Computed values

clean (110) surface of molybdenum, tricarbonyl(trimethylenemethane)ruthenium adsorbed on a full inhibitor layer of ethanol (bound by EtOH → C2H5O* + ½ H2; 5.9 per nm²), less one molecule per cell,, surface cell area 1.54 nm²
functional: r²SCAN+rVV10
remark: not checked against measurements; it binds more strongly between the inhibitors; the reference layer relaxed to a lower form
molecular ΔE_ads (negative for binding): -0.36 eV

ruthenium (0001) bearing a complete H adlayer in the fcc positions, F atom (bonded to 3 Ru of the surface; accepting an H bond from F) of reacted F2 (split into HF (with H from the slab, with no bond to the surface) and F (on Ru)), surface coverage 0.99 nm⁻²
functional: r²SCAN ΔSCF on r²SCAN+rVV10 geometries
remark: not checked against measurements; other products may be lower
F 1s XPS BE shift (ref. F bonded to F in F2 gas, adsorbate-free surface WF added): -8.55 eV
F 1s core-level shift in the initial-state approximation (referenced to F bonded to F in gas-phase F2, with the pre-adsorption work function added): -3.39 eV
F 1s final-state shift with respect to F bound to F in gas-phase F2 after addition of the adsorbate-free substrate's work function: -5.16 eV

clean anatase TiO2(101) surface, etch step Br2(g) → Br (on 1 O) + Br (on 1 Ti) (Br2 breaking its Br-Br bond), cell area 1.16 nm²
functional: r²SCAN+rVV10
ΔE_ZPE, adsorbed reactant to TS: -0.02 eV
zero-point energy correction to the TS energy with respect to the isolated reactants: -0.01 eV
ΔE_ZPE of adsorption into the pre-reaction state: 0.01 eV
zero-point energy difference, product minus isolated reactants: 0.00 eV

zinc blende AlN with Ge on 18.8% of the cation sites and compensating vacancies on 6.25% of the cation sites, stress-free, one quasi-random Al36Ge9N48 cell
functional: DFT (r2SCAN)
remark: not checked against measurements
E − Ewz: 56.3 meV per formula unit

gas-phase dissociation In(NMe2) → In + NMe2
functional: r²SCAN-D4//ωB97X-D3(BJ)
remark: not checked against measurements
0 K bond dissociation energy: 2.33 eV

alpha-GaN, Zn incorporated on the Ga sublattice, defect charge of -1
functional: DFT (r2SCAN)
remark: such values missed their lab check
N 1s core-electron binding energy shift ΔCEBE referenced to defect-free bulk (initial-state model, mean of 4 atoms at a distance of 2.0 Å from the defect centre): -0.86 eV

host-network oxygen near the interface of a-In3GaZn2O8 covered by a-HfO2, 6.6 Å into the amorphous In3GaZn2O8 from interface 2, total charge +1, reaction: O-H → H on another O, sought towards the channel's middle
functional: r²SCAN + harmonic transition-state theory
remark: one path at one site in one model; may include a change elsewhere in the stack; only H's modes are counted; no tunnelling; not checked against measurements
kH/kD for the forward reaction at 125 °C: 3.0
kH/kD for the forward reaction at 400 °C: 2.0
kinetic isotope effect on the reverse rate constant, kH/kD, at 125 °C: 3.6
kinetic isotope effect on the reverse rate constant, kH/kD, at 400 °C: 2.3

Si(001)-(2×1):H at an in-plane strain of −1.5%, reaction H(g) + H* → H2(g) (abstraction by a radical) at a surface Si atom, 2.29 nm² supercell
functional: RPBE//r²SCAN+rVV10
remark: not checked against measurements
reaction energy after desorption of the gaseous product, relative to the separated reactants: -1.21 eV
energy of reaction from isolated reactants to adsorbed products, before any product desorbs: -1.21 eV
E_des (product): 0.00 eV

orthorhombic LuCd3 [Cmcm], r²SCAN meta-GGA geometry, axes labelled b, a, c from longest to shortest
functional: PBEsol + Boltzmann transport with a constant relaxation time
remark: the same calculation in r2SCAN missed its lab check on Hall coefficients for a constant mean free path; the mean Hall coefficient's sign depends on the scattering that is assumed
normal Hall coefficient at 295 K (low field along a, negative for n-type conduction): -1.40 ×10⁻¹⁰ m³/C
295 K ordinary Hall coeff. (low field, B along b, − for electrons, + for holes): -0.473 ×10⁻¹⁰ m³/C
295 K low-field ordinary Hall coefficient (B along c, electrons negative, holes positive): -0.099 ×10⁻¹⁰ m³/C
directional mean of the ordinary Hall coefficient for ωcτ ≪ 1 at 295 K (RH < 0 for electrons): -0.657 ×10⁻¹⁰ m³/C

diffusive transport of manganese along the Cu(111)/TiN(111) coincidence interface (TiN terminated by Ti), commensurate 4:3 interface supercell, rotated 30°, TiN strained -2.4%/-2.4%
functional: DFT (PBEsol)
remark: the same calculation in r2SCAN missed its lab check; an idealized interface
substitutional manganese energy relative to the most stable manganese state there: 0.00 eV
excess energy of the Mn_Cu–V_Cu defect complex over the most favorable Mn state there: 1.06 eV

the reaction CHCNH2* → CCNH2* + H* on Ni/Si-terminated NiSi(111)
functional: optB88-vdW//rev-vdW-DF2
remark: the same calculation in rev-vdW-DF2 missed its lab check
activation barrier relative to the adsorbed reactant: 1.90 eV
saddle-point energy with respect to the gaseous reactant: -1.25 eV

In2O3 (amorphous), In atom (bonded to 5 O; 3.88 Å from the defect) at an O vacancy (charge +2; the missing O was bonded to 4 In; nearest metals In at 2.1 Å, In at 2.2 Å, In at 2.9 Å, In at 3.0 Å and In at 3.9 Å)
functional: LAK on r²SCAN geometries
remark: such values missed their lab check, which had only other elements; a learned potential made the glass
C_Q(¹¹⁵In): -250 MHz

Cl occupying the oxygen site in amorphous 3:2:1 In-Ga-Zn oxide, O site, original bond lengths 1.84 Å (Ga), 2.08 Å (In), 2.11 Å (In)
functional: DFT (r2SCAN)
remark: a learned potential made the glass; not checked against measurements; one site in one model
V_O filling energy per ½Cl2 (charge 0 vacant, +1 occupied, εF at the CBM, negative if energy is released): -1.99 eV
V_O filling energy per ½Cl2 (charge +2 vacant, +1 occupied, εF at the CBM, negative if energy is released): -1.06 eV

gaseous GeMe3(CH2tBu), name: trimethyl(neopentyl)germane
functional: B2GP-PLYP-D3(BJ)//ωB97X-D3(BJ)
remark: not checked against measurements
vertical ionisation energy (VIE): 9.41 eV
adiabatic ionization energy (AIE): 8.43 eV

monoclinic Ga2O3, Cu in an interstitial position, in the energetically most favorable arrangement on its migration route
functional: hybrid DFT (HSE06)
remark: a rival form or path lies close; the supercell may bias an open shell's anisotropy; not checked against measurements
lowest principal value of the force dipole tensor at defect charge q = +2, Fermi level at the top of the valence band (positive when it dilates the crystal): 6.2 eV
intermediate principal component of the defect elastic dipole in charge state +2, Fermi energy at the valence-band maximum, positive for a defect that expands the host: 14.4 eV
highest elastic dipole principal value for the defect with charge +2, Fermi level at the top of the valence band (expansion positive): 22.8 eV

wurtzite-type GaN with strontium substituted on 16.7% and germanium on 16.7% of the cation sites, zero stress, one Ga32Sr8Ge8N48 special quasirandom structure (SQS), single-domain
functional: r²SCAN+rVV10
remark: not checked against measurements; linear only in small strains; functionals disagree widely
piezoelectric modulus e33: -0.79 C/m²